Within r²SCAN, the (202̄1) face of Th₂La₃Si₃C [P6₃/mcm, hexagonal] is found to have a specific surface energy of 0.99 J/m2.
Within DD-r2SCANH, Sc₄C₃ [I4̄3d, cubic] is found to have a theoretical energy gap of 0.81 eV.
Within r²SCAN, CdBa₂As₂ [Pmmn, orthorhombic] is found to have a total magnetic moment per atom of 0.00 μ_B/atom.
Within r²SCAN, Sc₃S₄ [I4/mmm, tetragonal] is found to have a bulk modulus K of 89 GPa.
Within r²SCAN, HgCuW₄Nb₄ [C2/m, monoclinic] is found to have a theoretical energy gap of 0.00 eV.
Within r²SCAN, In₃Cd₂Cu₂LiSe₈ [Pmm2, orthorhombic] is found to have a r2SCAN electronic dielectric constant of 8.25.
Within PBEsol, with faces that a learned potential relaxed and DFT didn't, Al₃In₃SiS₈ [P222, orthorhombic] is found to have a formation energy of a 5 nm nanoparticle from MLIP-relaxed slabs (no DFT relaxation) of -0.715 eV per atom.
InIrTi₂ [P4/nmm, tetragonal] was studied in PBEsol, where its formation energy from the elements equals -0.49 eV per atom.
ThAl₂BaO₆ [P1̄, triclinic] was studied in r²SCAN, where its volume per atom equals 15.6 Å³/atom.
Within r²SCAN, Y₁₇Ga₆CmO₃₆ [Cm, monoclinic] is found to have a bulk modulus K of 149 GPa.
Within HSE06, CuNaRb₄O₃ [Immm, orthorhombic] is found to have a theoretical smallest direct band-gap energy Eg,dir of 2.55 eV and a theoretical SOC-corrected band gap of 2.46 eV.
Within r²SCAN, Fe₂Mn₃Ge₃ [P6₃/mcm, hexagonal] is found to have a largest atom-resolved magnetic moment of 3.45 Bohr magnetons, a μ0M of 1.55 T, a spin polarization ratio at the Fermi energy (absolute value) of 34 % and an energy of the lowest non-ferromagnetic order relative to the ferromagnetic state of 34 meV per magnetic atom.